Calculated properties

gas-phase oxidative addition Rh(EtCp)(CO) + SiH2Cl2 → RhH(SiHCl2)(EtCp)(CO) by ωB97M-V//ωB97X-D3(BJ) (remark: this method missed its lab check on transition metals' reaction enthalpies) => reaction enthalpy at 298 K -229.3 kJ/mol, Gibbs energy of reaction at 100 °C and 1 bar -157.3 kJ/mol, Gibbs energy of reaction at 200 °C and 1 bar -137.1 kJ/mol, Gibbs energy of reaction at 300 °C and 1 bar -116.9 kJ/mol, Gibbs energy of reaction at 400 °C and 1 bar -96.7 kJ/mol
protolytic elimination of HCl from MoCl$_{5}$ + PH$_{3}$ to form Mo(PH$_{2}$)Cl$_{4}$ in the gas phase by ωB97M-V//ωB97X-D3(BJ) (remark: this method missed its lab check on transition metals' reaction enthalpies) => reaction enthalpy at 298 K 11.5 kJ/mol, Gibbs energy of reaction at 100 °C and 1 bar 13.7 kJ/mol, Gibbs energy of reaction at 200 °C and 1 bar 13.9 kJ/mol, Gibbs energy of reaction at 300 °C and 1 bar 13.9 kJ/mol, Gibbs energy of reaction at 400 °C and 1 bar 13.7 kJ/mol
bimolecular gas-phase insertion step SiHCl + WOF$_{4}$ → WO(SiHClF)F$_{3}$ by PW6B95-D3(BJ)//ωB97X-D3(BJ) (remark: the same calculation in ωB97M-V missed its lab check on transition metals' reaction enthalpies) => reaction enthalpy at 298 K -194.4 kJ/mol
protolytic elimination of H$_{2}$ from RhH(CO)$_{4}$ + CH$_{3}$SH to form Rh(CH$_{3}$S)(CO)$_{4}$ in the gas phase by r2SCAN-D4//ωB97X-D3(BJ) (remark: the same calculation in ωB97M-V missed its lab check on transition metals' reaction enthalpies) => reaction enthalpy at 298 K 9.5 kJ/mol
homogeneous gas reaction in which Pt(CH$_{2}$CHCH$_{2}$)$_{2}$ oxidatively adds CH$_{4}$ to afford PtH(CH$_{2}$CHCH$_{2}$)$_{2}$(CH$_{3}$) by ωB97M-V//ωB97X-D3(BJ) (remark: this method missed its lab check on transition metals' reaction enthalpies; a species has a lower, rearranged form) => reaction enthalpy at 298 K 116.6 kJ/mol, Gibbs energy of reaction at 100 °C and 1 bar 166.9 kJ/mol, Gibbs energy of reaction at 200 °C and 1 bar 180.5 kJ/mol, Gibbs energy of reaction at 300 °C and 1 bar 193.9 kJ/mol, Gibbs energy of reaction at 400 °C and 1 bar 207.2 kJ/mol
homogeneous gas reaction in which Pt(CH$_{3}$)$_{2}$ oxidatively adds H$_{2}$S to afford PtH(CH$_{3}$)$_{2}$(SH) by CCSD(T)//ωB97X-D3(BJ) (remark: the same calculation in ωB97M-V missed its lab check on transition metals' reaction enthalpies; a species has a lower, rearranged form; the path may end in a higher isomer of the product) => reaction enthalpy at 298 K -71.5 kJ/mol
the gas-phase abstraction Cu(P(CH3)3)(acac) + Cl → Cu(P(CH2)(CH3)2)(acac) + HCl, acac: acetylacetonate by PBE0-D3(BJ)//ωB97X-D3(BJ) (remark: the same calculation in ωB97M-V missed its lab check on transition metals' reaction enthalpies) => reaction enthalpy at 298 K -24.3 kJ/mol
gas-phase reaction HfCp2Cl2 + SiH(OSiH3)3 → HfHCpCl2 + Si(OSiH3)3(cyclo[CHCHCHCHCH]), second reactant: a molecular model of a hydride; surface modeled: silica by ωB97M-V//ωB97X-D3(BJ) (remark: not checked against measurements) => reaction enthalpy at 298 K 138.6 kJ/mol, Gibbs energy of reaction at 100 °C and 1 bar 131.1 kJ/mol, Gibbs energy of reaction at 200 °C and 1 bar 129.2 kJ/mol, Gibbs energy of reaction at 300 °C and 1 bar 127.4 kJ/mol, Gibbs energy of reaction at 400 °C and 1 bar 125.5 kJ/mol
RhCp(CO)2 + PH$_{3}$ → Rh(PH$_{2}$)(CO)$_{2}$ + CpH (gas phase) by ωB97M-V//ωB97X-D3(BJ) (remark: this method missed its lab check on transition metals' reaction enthalpies) => reaction enthalpy at 298 K 143.8 kJ/mol, Gibbs energy of reaction at 100 °C and 1 bar 131.7 kJ/mol, Gibbs energy of reaction at 200 °C and 1 bar 128.3 kJ/mol, Gibbs energy of reaction at 300 °C and 1 bar 124.9 kJ/mol, Gibbs energy of reaction at 400 °C and 1 bar 121.4 kJ/mol
formation of CpNiH and GeH$_{3}$CH$_{2}$CHCH$_{2}$ from CpNi(allyl) and GeH$_{4}$ by gas-phase ligand exchange by ωB97M-V//ωB97X-D3(BJ) (remark: not checked against measurements) => reaction enthalpy at 298 K 105.1 kJ/mol, Gibbs energy of reaction at 100 °C and 1 bar 77.7 kJ/mol, Gibbs energy of reaction at 200 °C and 1 bar 70.4 kJ/mol, Gibbs energy of reaction at 300 °C and 1 bar 63.1 kJ/mol, Gibbs energy of reaction at 400 °C and 1 bar 55.8 kJ/mol
gas-phase reaction of Al(CH$_{3}$CH(CH$_{3}$)O)(CH$_{3}$)$_{2}$ with CH$_{3}$OH to form Al(CH$_{3}$O)(CH$_{3}$)$_{2}$ and CH$_{3}$CH(CH$_{3}$)OH by CCSD(T)//ωB97X-D3(BJ) => reaction enthalpy at 298 K 1.6 kJ/mol
exchange reaction TiH$_{2}$Br$_{2}$(g) + AlH$_{3}$(g) → TiH$_{3}$Br(g) + AlH$_{2}$Br(g) by ωB97M-V//ωB97X-D3(BJ) (remark: not checked against measurements) => reaction enthalpy at 298 K 39.0 kJ/mol, Gibbs energy of reaction at 100 °C and 1 bar 34.9 kJ/mol, Gibbs energy of reaction at 200 °C and 1 bar 33.4 kJ/mol, Gibbs energy of reaction at 300 °C and 1 bar 31.9 kJ/mol, Gibbs energy of reaction at 400 °C and 1 bar 30.2 kJ/mol